DFT results

## In1 Ni4 Sb1 [Cmcm, no. 63]
r2SCAN+rVV10 results
cell volume per atom: 14 Å³/atom

## Li3 O6 Sb1 Zn2 [C2/m, no. 12]
r2SCAN results
cell volume per atom: 10 Å³/atom

## Mn8Co [I4/mmm]
r2SCAN results
maximum local moment m_max: 3.77 Bohr magnetons
μ_0M_s: 0.00 T
magnitude of the spin polarisation of the Fermi-level density of states: 0.00 %

## Mg1 O3 Sn2 [Pnma, no. 62], (1 0 2) slab
r2SCAN results
surface formation energy: 0.5 J/m^2

## Cs1 Pt2 S3 [R-3m, no. 166]
Boltzmann equation in r2SCAN results
relative coherence contribution to the lattice thermal conductivity at room temperature (BTE, r2SCAN): 4.65 %
κL,max/κL,min at room temperature (r2SCAN, BTE): 7.47
lowest directional κL at room temperature (r2SCAN, phonon BTE): 0.50 W/(m K)
mean ratio of phonon line width to phonon frequency at room temperature (DFT-BTE, r2SCAN): 1.22 %
orientationally averaged κ_lat at room temperature from r2SCAN: 2.66 W/(m K)

## Sr4In2N [I41/amd]
r2SCAN results
formation energy from the elements: -0.6 eV/atom

## In11 La6 Nb1 O28 [C2, no. 5]
HSE06 results
calculated band gap Eg: 3.9 eV

## La3GdO [Pm-3m]
r2SCAN+rVV10 results
maximum local moment m_max: 7.82 Bohr magnetons
μ_0M_s: 0.00 T
magnitude of the spin polarisation of the Fermi-level density of states: 0.00 %
energy of the lowest non-ferromagnetic order relative to the ferromagnetic state: -133 meV per magnetic atom

## TlMgSbO4·6H2O [Pmn21]
an optimally tuned hybrid with spin-orbit coupling results
calculated band gap Eg: 6.4 eV

## Al3 Li1 Y4 [Im-3m, no. 229]
r2SCAN results
G: 42 GPa
elastic modulus (E): 103 GPa

## La4 O13 Si3 Sr1 [P63, no. 173]
r2SCAN results
crystal density: 5.25 g cm⁻³
ΔE vs. competing phases: -40 meV per atom
cohesive energy Ec: 6.82 eV/atom

## O28 U5 Y9 [P-1, no. 2]
HSE06 results
cell volume per atom: 12 Å³/atom

## Al3 Ni2 Y5 [Cmcm, no. 63]
phonons alone in r2SCAN, at 300 K results
mean free path of conduction electrons at room temperature with the r2SCAN meta-GGA: 2.4 nm

## Ho2 Pt5 Si2 [P4/mmm, no. 123]
r2SCAN results
compression modulus: 174 GPa

## NaAuSn [Pnma]
the Boltzmann equation for a metal (on r2SCAN's electron-phonon coupling, with PBEsol's spin-orbit correction) results
r2SCAN electron mean free path at room temperature, including any spin-orbit correction: 10.4 nm
phonon contribution to the electrical resistivity at room temperature at the r2SCAN level, with any spin-orbit coupling (SOC) correction included: 26.38 μΩ·cm
300 K resistivity of 8-nm-wide square nanowires from r2SCAN, corrected for spin-orbit interaction where applicable: 37.7 μΩ·cm
Drude transport lifetime τtr at room temperature: 12.7 fs
r2SCAN electrical resistivity anisotropy ratio (max/min, including any SOC correction): 2.27
minimum over directions of the phonon-limited resistivity ρ at room temperature (r2SCAN, with SOC correction if any): 19.37 μΩ·cm

## Be1 Hg4 In2 Te8 [I-4m2, no. 119]
r2SCAN+rVV10 results
calculated band gap Eg: 0.8 eV

## TaCr2 [P63/mmc]
Eliashberg theory (on r2SCAN's linear response, with PBEsol's spin-orbit correction) results
Sommerfeld coefficient γ (r2SCAN, SOC-corrected where applicable): 9.01 mJ/(mol K²)
superconducting transition temperature from anisotropic Eliashberg theory in r2SCAN, including any correction for spin-orbit coupling: 3.7 K
electron-phonon interaction constant λ: 0.59
r2SCAN-based isotropic Migdal–Eliashberg critical temperature corrected for spin-orbit interaction where applicable: 3.7 K
r2SCAN pairing gap variation over the Fermi surface, with spin-orbit correction if any: 28 %
r2SCAN London penetration depth λL in the clean limit, including any SOC correction: 81 nm

## Ce2 Ga1 Pt1 [Amm2, no. 38]
r2SCAN results
calculated band gap Eg: 0.0 eV

## Al1 Pd1 [P213, no. 198]
r2SCAN results
cell volume per atom: 14 Å³/atom

## C4 Sc1 Ta4 [I4/m, no. 87]
phonons alone in PBEsol, at 300 K results
electron MFP at room temperature: 17.8 nm

## pyrite-type zinc diselenide, (5 1 1) slab
r2SCAN+rVV10 results
remark: may be polar
surface formation energy: 0.5 J/m^2

## Cd2 Cu1 Ga1 Te4 [I-42m, no. 121]
r2SCAN results
κL along a at room temperature (BTE, r2SCAN): 4.48 W/(m K)
phonon thermal conductivity along b at room temperature from r²SCAN Boltzmann transport calculations: 4.48 W/(m K)
κph ∥ c (300 K, BTE, r2SCAN): 4.11 W/(m K)
phonon MFP at 50% of cumulative κL at room temperature from the Boltzmann transport equation with r2SCAN: 99.7 nm
mean κ_lat at room temperature with no phonon–isotope scattering (r2SCAN phonon BTE): 4.41 W/(m K)
4ph scattering rate Γ_4ph normalised by the total rate for heat-carrying modes at room temperature (BTE with r2SCAN force constants): 16.9 %

## Li7NbO6 [R3]
HSE06 results
calculated Eg^dir: 5.61 eV

## Co1 Na5 O2 Se1 [P4/mmm, no. 123]
HSE06 results
calculated Eg^dir: 2.71 eV